Crystal; Space group; Functional; Absorption of a small sphere in water (400 to 700 nm) [μm²/μm³]; Absorption of a small sphere in water (700 to 1350 nm) [μm²/μm³]
Ba-Au-Ga-Sn compound BaAuGa2Sn; #44; r²SCAN; 15; 5.4
Ti3Rh2Zn; P4/mmm; r²SCAN; 15; 5.5
BaMg2Sn2; I4/mmm; r²SCAN; 12; 3.0
Cu-Al compound Cu3Al; #139; r²SCAN; 24; 1.2
Ta3NbFe2; P4/mmm; r²SCAN; 13; 3.7
C2 S1 Sb1 Y4; #187; r²SCAN; 22; 8.3
Y-Pd compound YPd; #63; r²SCAN; 22; 7.1
La3 N4 P2 Ta2; #139; r²SCAN; 8.7; 1.6
Mg2RhAu4; I4/mmm; r²SCAN; 16; 4.6
Y-Cu-Al compound Y3Cu4Al7; #12; r²SCAN; 16; 4.6
Nb-Pt-Cu compound NbPt9Cu2; #123; r²SCAN; 11; 3.1
La-Mg-Au-Al compound La3Mg2Au3Al; #38; r²SCAN; 22; 5.2
Mg-Bi compound MgBi2; #12; r²SCAN+rVV10; 13; 4.3
B1 Si3 Ta5; #193; r²SCAN; 14; 4.5
Mg-Rh-Sn compound Mg8RhSn2; #71; r²SCAN; 9.8; 3.9
Ti-Ni-Cu-Al compound Ti2Ni2CuAl5; #127; r²SCAN; 14; 3.7
Ba2Ga3Al6; P-62m; r²SCAN; 9.5; 4.0
Zr-Ru-Rh compound Zr3RuRh2; #123; r²SCAN; 15; 6.6
LaRhZnSi2 (lanthanum rhodium zinc silicide); #119; r²SCAN; 16; 7.0
BaMo3Se3; P63/m; r²SCAN; 5.9; 4.7
As1 C3 Hf4; #194; r²SCAN; 16; 6.0
Hf-Ni-Zn compound Hf3Ni2Zn; #123; r²SCAN; 18; 6.5
Y3Mg2Pd3; P63/mcm; r²SCAN; 25; 5.0
Ti-Co-Rh compound Ti3Co2Rh; #123; r²SCAN; 8.7; 6.3
AuNb2Se6; C2/m; r²SCAN+rVV10; 10; 5.4
Co8Cu; I4/mmm; r²SCAN; 15; 3.6
La2Ni3PtAs4 (lanthanum nickel platinum arsenide); #115; r²SCAN; 17; 7.1
Sr2MgPd4P3 (strontium magnesium palladium phosphide); #115; r²SCAN; 26; 9.2
La-Pt-In compound LaPt4In; #216; r²SCAN; 12; 4.4
LaAuGe3 (lanthanum gold germanide); #63; r²SCAN; 13; 3.5
LaAg2Si2 (lanthanum silver silicide); #129; r²SCAN; 16; 7.4
Ta2AlB (tantalum aluminum boride); #194; r²SCAN; 13; 5.7